Calculated properties

layered hexagonal MgMoN2, +2.4% biaxial strain in the (11-20) plane, other dimensions held / PET-OMat-S (machine-learned potential) (remark: without LO-TO splitting) / highest phonon wavenumber at q = 0 (without LO–TO splitting) 708 cm^-1